Computed values

Calculations on monoclinic CaAg6Al6 (C2/m) with DFT-r2SCAN yield a density of states within about 0.4 eV of the Fermi energy of 0.269 states/eV per atom.
With DFT-HSE06, we obtain for a neutral Co-on-Ni antisite (10-fold site) in YCo4Ni8 (C2/m) (26-atom cell) a density of states within about 0.4 eV of the Fermi energy of 0.262 states/eV per atom, an electron spin polarization in an energy window around EF of -12.75 %, a net magnetic moment of the simulation cell (spin only) of 28.37 Bohr magnetons and a largest on-site spin moment of 2.107 Bohr magnetons.
With r²SCAN+SOC, we obtain for the point defect Ru_Rh (11-fold site) in hexagonal ScRh6P4 (P-6) (1/18 substitution) a density of states within about 0.4 eV of the Fermi energy of 0.448 states/eV per atom.
With BEEF-vdW, we obtain for Pd2Au2Cu (C2/m) (remark: doubtful: the average over energy may be far from the value at the Fermi level itself, and can even change the other way) a density of states within about 0.4 eV of the Fermi energy of 0.458 states/eV per atom.
Calculations on hexagonal Ti3SiN2 (P6_3/mmc) with DFT-PBEsol yield a density of states within about 0.4 eV of the Fermi energy of 0.387 states/eV per atom.
With r²SCAN+rVV10, we obtain for the point defect Va_Mg⁰ (next to 2 Mg and 6 Zn) in rhombohedral Mg4Zn3 (R-3) (cell size N_atoms = 28) a density of states within about 0.4 eV of the Fermi energy of 0.296 states/eV per atom.
With DFT-r2SCAN, we obtain for a neutral Ge-on-Ni antisite (4-fold site) in Ca2AuNi3Ge4 (P-4m2) (30-atom cell) a density of states within about 0.4 eV of the Fermi energy of 0.420 states/eV per atom.
Calculations on the point defect Va_Mg⁰ (10-fold site) in rhombohedral Mg4Au2In (R-3m) (cell size N_atoms = 28) with DFT (LDA) yield a density of states within about 0.4 eV of the Fermi energy of 0.328 states/eV per atom.
Calculations on tetragonal LaGaAl3 (I4mm) with HISS yield a density of states within about 0.4 eV of the Fermi energy of 0.387 states/eV per atom.
Calculations on the point defect Au_Co in cubic NpCo2 (Fd-3m) (1/16 substitution) with DFT (LDA) yield a density of states within about 0.4 eV of the Fermi energy of 2.163 states/eV per atom, an electron spin polarization in an energy window around EF of 45.63 %, a net magnetic moment of the simulation cell (spin only) of 17.05 Bohr magnetons and a largest on-site spin moment of 2.371 Bohr magnetons.
With DFT-r2SCAN, we obtain for the point defect Ba_Sr in orthorhombic Sr2Pt3AgSb4 (C222) (1/6 substitution) a density of states within about 0.4 eV of the Fermi energy of 0.366 states/eV per atom.
Calculations on the point defect N_O in tetragonal AgCd2GaO4 (I-42m) (1/16 substitution) with DFT-PBEsol yield a density of states within about 0.4 eV of the Fermi energy of 0.309 states/eV per atom.
With DFT-PBEsol, we obtain for the point defect Va_La⁰ in tetragonal LaRhSn3 (I4mm) (cell size N_atoms = 25) a density of states within about 0.4 eV of the Fermi energy of 0.399 states/eV per atom.
Calculations on orthorhombic Sr2Au4InSn3 (C222) with r²SCAN+SOC yield a density of states within about 0.4 eV of the Fermi energy of 0.386 states/eV per atom.
Calculations on the point defect Va_Ga⁰ in tetragonal Ir2ZnGa (P4/mmm) (cell size N_atoms = 32) with DFT-PBEsol yield a density of states within about 0.4 eV of the Fermi energy of 0.515 states/eV per atom.
With r²SCAN+SOC, we obtain for tetragonal Ca2AgAl7 (P4mm) a density of states within about 0.4 eV of the Fermi energy of 0.232 states/eV per atom.